Computed values

We ran DFT (r2SCAN) on Zr2PdNi (P4/mmm) (remark: doubtful: it includes the strain energy of another functional's geometry) and found that its E_form is -0.46 eV/atom.

We ran SevenNet-0 (machine-learned potential) on HfW2TiSi4 (Pm) (+1% biaxial strain in the (001) plane, other dimensions held) and found that its strain energy per atom is 2.896 meV per atom and its mean in-plane stress (negative in compression) is 2.988 GPa.

We ran SCAN on SrCaZr2O6 (P4/mmm) and found that its electron band mass is 0.52 m0.

We ran DFT (r2SCAN) on a two-dimensional crystal of WMoS4 (remark: doubtful: it includes the strain energy of another functional's geometry) and found that its E_form is -0.75 eV/atom.

We ran PBE+D3(BJ) on S (P3121) (+2.25% biaxial strain in the (0001) plane, other dimensions held) and found that its strain energy per atom is 1.016 meV per atom and its mean in-plane stress (negative in compression) is 0.371 GPa.

We ran hybrid DFT (HSE06) on Ba2TiPbO6 (Amm2) (-3% uniaxial strain along [100]) and found that its calculated band gap E_g is 2.09 eV.

We ran DFT (PBEsol) on ScInAl2O6 (R3) and found that its lattice parameter a is 5.127 Å, its c-axis lattice parameter is 13.59 Å, its ρ is 4.989 g/cc and its average nearest-neighbor distance ⟨d_NN⟩ is 1.963 Å.

We ran SCAN on VNbSiN (R3m) (at 1.5 GPa) and found that its mean atomic volume is 12.5 Å³ per atom.

When AlB5As6 (Amm2) is calculated with PBE+D3(BJ), the E_form is 0.51 eV/atom.

We ran vdW-DF-cx on W3PtS8 (P-6m2) and found that its D(E) averaged from about 0.4 eV below to about 0.4 eV above E_F is 0.250 states/eV per atom.

When ZrNi6Si6 (P6/mmm) (+0.75% uniaxial strain along [0001]) is calculated with DFT (r2SCAN), the ⟨ε_⊥⟩ is -0.200 %.

We ran DFT-LDA on SrMg2As2 (P-3m1) and found that its mean atomic volume is 24.1 Å³ per atom.

We ran DFT (PBE) on austenite (Fe) (remark: not the ground state; doubtful: the run may have ended in a false, metastable or unconverged electronic or spin state) and found that its net spin moment is 1.11 μ_B/atom. Measurements on Fe (fcc, Fm-3m) find a saturation moment per atom of 2.5 μB (film, metastable fcc, epitaxial, high-spin, lattice constant 3.65 A).

We ran PBE+U on EuFeCo4 (Immm) and found that its lattice parameter a is 5.113 Å, its unit-cell edge length b is 7.764 Å and its c-axis lattice parameter is 8.852 Å.

We ran rev-vdW-DF2 on Ag5Cu2In5 (P3m1) and found that its D(E) averaged from about 0.4 eV below to about 0.4 eV above E_F is 0.348 states/eV per atom.

We ran DFT (PBE) on GdN (Fm-3m) (+1% biaxial strain in the (110) plane) and found that its lowest optical-branch frequency at the BZ center (negative for an imaginary mode) is 73.58 1/cm.